Simulation summary

compound & symmetry & case & theory & longest distance from F to its first shell of neighbours [Å] & strain normal to the (001) plane [%] \\
\hline
PHF2 & P212121 & -2% biaxial strain in the (001) plane & r²SCAN+D3(BJ) & 1.613 & 0.620 \\